Simulation summary

According to transition-state theory on ωB97M-V//r2SCAN+rVV10, the reaction O-H* + MoO2Br2 → O-MoOBr2(OH)* on amorphous WO3 with 4.1 × 10¹⁴ OH/cm² (model of W native oxide) (10 Pa gas pressure, 1.46 nm² cell) (remark: r2SCAN+rVV10 missed its lab check on sticking probabilities; a lower path may exist; one patch of a glass that a learned potential made; with estimated vibrations) has a log10(k/s⁻¹) from the adsorbed state at 250 °C of 6.1. According to transition-state theory on optB88-vdW//r2SCAN+rVV10, the reaction [C4H9S]* + Ru(dmbd)(CO)3 → [C4H9S]Ru(dmbd)(CO)2* + CO (Ru(dmbd)(CO)3 = tricarbonyl(2,3-dimethylbutadiene)ruthenium) at a full inhibitor layer of butanethiol (bound by BuSH → C4H9S* + ½ H2; 6.1 per nm²) on clean Cu(111) surface (10 Pa gas pressure, 1.48 nm² cell) (remark: not checked against measurements; from a constrained structure, not a true saddle; with estimated vibrations) has a log10(k/s⁻¹) from the adsorbed state at 250 °C of -61.2. According to transition-state theory on HSE06-D3(BJ)//r2SCAN+rVV10, the reaction [C5H7O2]* + WCl5 → Cl* + [C5H7O2]WCl4 at a full inhibitor layer of acetylacetone (enol) (bound by Hacac + NH2* → C5H7O2* + NH3; 3.4 per nm²), less one molecule per cell, on NH2/NH-terminated amorphous Si3N4 (4.3 NH2/nm², 4.3 NH/nm²) (10 Pa gas pressure, 1.16 nm² cell) (remark: not checked against measurements; its edge-sharing tetrahedra may be unusually reactive; one patch of a glass that a learned potential made; the slab has a lower form; with estimated vibrations) has a log10(k/s⁻¹) from the adsorbed state at 400 °C of -14.5. At the transition-state theory on optB88-vdW//r2SCAN+rVV10 level, the reaction Ru(dmbd)(CO)3 → C9H9O3Ru* + H* (by C-H scission; Ru(dmbd)(CO)3 = tricarbonyl(2,3-dimethylbutadiene)ruthenium) at a full inhibitor layer of ethanol (bound by EtOH → C2H5O* + ½ H2; 5.7 per nm²), less one molecule per cell, on bare Ru(0001) (1.57 nm² cell, gas at 10 Pa) (remark: not checked against measurements; an unconfirmed saddle; the inhibitors move aside, over an unknown barrier; with estimated vibrations) shows a log10(k/s⁻¹) from the adsorbed state at 250 °C of -2.0. At the transition-state theory on rev-vdW-DF2//r2SCAN+rVV10 level, the reaction [CHO2]* + HfCl4 → Cl* + [CHO2]HfCl3* at a full inhibitor layer of HCOOH (bound by HCOOH + OH* → CHO2* + H2O; 6.7 per nm²), less one molecule per cell, on amorphous HfO2 with 6.7×10¹⁴ OH/cm² (10 Pa gas pressure, 1.19 nm² cell) (remark: not checked against measurements; from a constrained structure, not a true saddle; one patch of a glass that a learned potential made; with estimated vibrations) shows a log10(k/s⁻¹) from the adsorbed state at 250 °C of 9.8. According to transition-state theory on optB88-vdW//r2SCAN+rVV10, the reaction Ru(chd)(CO)3 → Ru(CO)3* + chd* (with further changes of bonds; Ru(chd)(CO)3 = tricarbonyl(1,3-cyclohexadiene)ruthenium) on bare C54-TiSi2(001) (1.57 nm² cell, gas at 10 Pa) (remark: r2SCAN+rVV10 missed its lab check on sticking probabilities; a lower path may exist; includes a rearrangement of the surface; other bonds change too; the adsorbed molecule has a nearly broken bond; the slab has a lower form) has a log10(k/s⁻¹) from the adsorbed state at 250 °C of 7.6. According to transition-state theory on rev-vdW-DF2//r2SCAN+rVV10, the reaction MoOCl4 → MoOCl3* + Cl* at a full inhibitor layer of acetylacetone (enol) (bound by Hacac → C5H7O2* + ½ H2; 3.4 per nm²), less one molecule per cell, on clean TiN(100) (10 Pa gas pressure, 1.78 nm² cell) (remark: not checked against measurements; from a constrained structure, not a true saddle; its electronic state is in doubt; with estimated vibrations) has a log10(k/s⁻¹) from the adsorbed state at 400 °C of 11.9, a log10 of the back-reaction rate constant in s⁻¹ at 400 °C of 12.7 and a log₁₀ of the forward reaction rate per surface site (s⁻¹) at 400 °C, back reaction ignored of 4.1. At the transition-state theory on HSE06-D3(BJ)//r2SCAN+rVV10 level, the reaction MoOF4 → MoOF3* + F* on hydroxylated monoclinic ZrO2(-111) facet bearing 4.5 bridging OH groups per square nanometer (10 Pa gas pressure, 1.33 nm² cell) (remark: r2SCAN+rVV10 missed its lab check on sticking probabilities; includes a rearrangement of the surface; with estimated vibrations) shows a log10(k/s⁻¹) from the adsorbed state at 250 °C of -1.8. At the transition-state theory on optB88-vdW//r2SCAN+rVV10 level, the reaction O-[C8H11O2Si]* + MoO2Cl2 → O-MoOCl2(O[C8H11O2Si])* at a full inhibitor layer of trimethoxy(phenyl)silane (bound by SiPh(OMe)3 + H* → SiC8H11O2* + CH4O; 2.1 per nm²), less one molecule per cell, on amorphous SiO2 with 4.1×10¹⁴ OH/cm² (10 Pa gas pressure, 1.45 nm² cell) (remark: not checked against measurements; one patch of a glass that a learned potential made; the reference layer relaxed to a lower form; the slab has a lower form; with estimated vibrations) shows a log10(k/s⁻¹) from the adsorbed state at 400 °C of -1.2. At the transition-state theory on optB88-vdW//r2SCAN+rVV10 level, the reaction RuCpEt(CO)2 → Ru(C5H5)Et(CO)* + CO* (RuCpEt(CO)2 = dicarbonyl(cyclopentadienyl)(ethyl)ruthenium) on clean Mo(110) surface (10 Pa gas pressure, 1.12 nm² cell) (remark: r2SCAN+rVV10 missed its lab check on sticking probabilities) shows a log10(k/s⁻¹) from the adsorbed state at 250 °C of 12.1. At the transition-state theory on HSE06-D3(BJ)//r2SCAN+rVV10 level, the reaction Ru(EtCp)* + H2 → RuH* + EtCpH on amorphous TiO2 substrate (OH density 4.1/nm²) after the Ru(EtCp)2 precursor chemisorbs on O-H* and loses one ligand as EtCpH to leave O-Ru(EtCp)* (10 Pa gas pressure, 1.46 nm² cell) (remark: not checked against measurements; a lower path may exist; includes a rearrangement of the surface; one patch of a glass that a learned potential made; the adsorbed molecule has a nearly broken bond; the saddle may be that of another motion; with estimated vibrations) shows a log10(k/s⁻¹) from the adsorbed state at 250 °C of -26.0. According to transition-state theory on optB88-vdW//r2SCAN+rVV10, the reaction BuPO3H2 → O2P(OH)Bu* + H* (by O-H scission, on the surface's metal atoms; BuPO3H2 = butylphosphonic acid) on bare cubic TaN(100), distorted (10 Pa gas pressure, 1.54 nm² cell) (remark: r2SCAN+rVV10 missed its lab check on sticking probabilities; a structure isn't fully relaxed; its electronic state is in doubt; the adsorbed molecule has all but reacted; the ideal slab's distortion is peculiar to this cell; with estimated vibrations) has a log10(k/s⁻¹) from the adsorbed state at 250 °C of 6.5. According to transition-state theory on HSE06-D3(BJ)//r2SCAN+rVV10, the reaction MoCl5 → MoCl4* + Cl* at a full inhibitor layer of ethanol (bound by EtOH + OH* → C2H5O* + H2O; 5.4 per nm²) on amorphous Al2O3 with 7.2×10¹⁴ OH/cm² (10 Pa gas pressure, 1.11 nm² cell) (remark: not checked against measurements; from a constrained structure, not a true saddle; one patch of a glass that a learned potential made; the slab has a lower form; the top may be a constrained point on the way into the layer; with estimated vibrations) has a log10(k/s⁻¹) from the adsorbed state at 400 °C of 5.6. According to transition-state theory on rev-vdW-DF2//r2SCAN+rVV10, the reaction [C6H6N]* + Ru(EtCp)2 → EtCp* + [C6H6N]Ru(EtCp) (Ru(EtCp)2 = bis(ethylcyclopentadienyl)ruthenium) at a full inhibitor layer of aniline (bound by aniline + OH* → C6H6N* + H2O; 3.6 per nm²), less one molecule per cell, on native oxide of Co metal (wurtzite CoO(0001) model, 5.7 bridging OH groups per nm²) (10 Pa gas pressure, 1.40 nm² cell) (remark: not checked against measurements; from a constrained structure, not a true saddle; this method nearly closes the oxide's gap; with estimated vibrations) has a log10(k/s⁻¹) from the adsorbed state at 250 °C of -17.5. According to transition-state theory on ωB97M-V//r2SCAN+rVV10, the reaction Ru(EtCp)2 → Ru(EtCp)* + EtCp* (Ru(EtCp)2 = bis(ethylcyclopentadienyl)ruthenium) on amorphous Ta2O5 with 4.7 OH per nm² (1.27 nm² cell, gas at 10 Pa) (remark: r2SCAN+rVV10 missed its lab check on sticking probabilities; a lower path may exist; one patch of a glass that a learned potential made; the slab has a lower form; with estimated vibrations) has a log10(k/s⁻¹) from the adsorbed state at 250 °C of -18.0. According to transition-state theory on HSE06-D3(BJ)//r2SCAN+rVV10, the reaction Ge-H* + HfCl4 → Ge-Cl* + HfHCl3 on Si0.5Ge0.5(100)-(2×1), with one H on each dimer atom (1.22 nm² cell, gas at 10 Pa) (remark: r2SCAN+rVV10 missed its lab check on sticking probabilities; one random arrangement of the alloy; with estimated vibrations) has a log10(k/s⁻¹) from the adsorbed state at 250 °C of 0.6. According to transition-state theory on optB88-vdW//r2SCAN+rVV10, the reaction SiH3(NSi2H6) → SiH3* + NSi2H6* on bare W(110) (1.13 nm² cell, gas at 10 Pa) (remark: r2SCAN+rVV10 missed its lab check on sticking probabilities; with estimated vibrations) has a log10(k/s⁻¹) from the adsorbed state at 250 °C of 8.0. According to transition-state theory on ωB97M-V//r2SCAN+rVV10, the reaction Si-H* + SiH3Cl → Si-SiH2Cl* + H2 on H-passivated Si(100)-2×1 with each dimer atom bonded to one H (10 Pa gas pressure, 1.18 nm² cell) (remark: r2SCAN+rVV10 missed its lab check on sticking probabilities; with estimated vibrations) has a log10(k/s⁻¹) from the adsorbed state at 250 °C of -9.7. According to transition-state theory on optB88-vdW//r2SCAN+rVV10, the reaction Ru(tmm)(CO)3 → Ru(tmm)(CO)2* + CO* (Ru(tmm)(CO)3 = tricarbonyl(trimethylenemethane)ruthenium) at a full inhibitor layer of acetic acid (bound by AcOH → C2H3O2* + ½ H2; 6.8 per nm²) on bare Co(0001) (1.47 nm² cell, gas at 10 Pa) (remark: not checked against measurements; a structure isn't fully relaxed; a surface atom is drawn up, over an unknown barrier; from a constrained structure, not a true saddle; the inhibitors move aside, over an unknown barrier; with estimated vibrations) has a log10(k/s⁻¹) from the adsorbed state at 250 °C of -16.7. At the transition-state theory on optB88-vdW//r2SCAN+rVV10 level, the reaction O-H* + Ru(EtCp)2 → O-Ru(EtCp)* + EtCpH (Ru(EtCp)2 = bis(ethylcyclopentadienyl)ruthenium) on Cu2O(100) with 5.6×10¹⁴ cm⁻² bridging OH (copper native oxide model) (10 Pa gas pressure, 1.43 nm² cell) (remark: r2SCAN+rVV10 missed its lab check on sticking probabilities; with estimated vibrations) shows a log10(k/s⁻¹) from the adsorbed state at 250 °C of -6.4.